First-principles data

| crystal | symmetry | theory | result |
|---|---|---|---|
| VFe4Ir15 intermetallic | P4/mmm | r²SCAN | enthalpy of formation -0.18 eV/atom |
| calcium tantalum sulfide CaTa4S8 | P63/mmc | HSE | calculated bandgap energy 0.00 eV |
| YNi2In4 intermetallic | Pnma | r²SCAN | average Bader charge of Y 1.59 e; average Bader charge of Ni -0.70 e; average Bader charge of In -0.05 e |
| Sc2Fe3Ga intermetallic | R-3m | r²SCAN | Sc-3d N(E_F) per eV per Sc atom 0.47; Fe-3d N(E_F) per eV per Fe atom 0.60; Ga-4s N(E_F) per eV per Ga atom 0.051; Ga-4p N(E_F) per eV per Ga atom 0.22 |